Formula  Symmetry  experiment  Method  Result
ordered Cs₀.₅Na₀.₅VO₃  C2/c  -  DFT-r2SCAN  computed minimum direct band gap 3.35 eV
stannite Cu2MnSnS4  I-42m  band gap 1.59 eV (stannite, direct)  DFT-HSE06  computed minimum direct band gap 1.34 eV; computed band gap with SOC 1.33 eV